DFT results

| Formula | Symmetry | Case | Functional | Remark | Result |
|---|---|---|---|---|---|
| trigonal KNiIO6 | P312 | - | r2SCAN | - | powder d_eff 8.53 pm/V; maximum second-order NLO coefficient d for co-polarized fundamental and SH waves 12.4 pm/V; Miller's delta 0.225 pm/V |
| orthorhombic Ba(ClO4)2 | Fddd | - | r2SCAN | - | αe 4.76; Eb (electron polaron) 157 meV; polaron effective mass m*p (electron) 2.1 m0; valence-band Fröhlich constant 17.9; average energy of the polar longitudinal-optic modes 31 meV |
| monoclinic Hf2TeS6 | C2/m | holes | r²SCAN + spin-orbit coupling | The undoped crystal's own electrons and holes change the coefficient by 10 μV/K or more up to 10¹⁸ per cm³ at 900 K, and the second set's often at heavier doping and lower temperature too. Those values hang on the gap, and on giving electrons and holes the same relaxation time. r2SCAN usually makes a gap too narrow. HSE06 gives these bands a gap of 1.75 eV | maximum S²σ/τ at room temperature 14 ×10¹⁰ W/(m K² s); maximum S²σ/τ at 600 K 26 ×10¹⁰ W/(m K² s); maximum S²σ/τ at 900 K 33 ×10¹⁰ W/(m K² s) |
| monoclinic Mn5SnO12 | C2/m | - | r²SCAN+U+rVV10 | - | vibrational free energy F_vib at T = 50 K 80 meV/atom; vibrational free energy F_vib at T = 100 K 79 meV/atom; vibrational free energy F_vib at T = 200 K 73 meV/atom; vibrational free energy F_vib at T = 298 K 62 meV/atom; vibrational free energy F_vib at T = 600 K -7 meV/atom; vibrational free energy F_vib at T = 1000 K -152 meV/atom |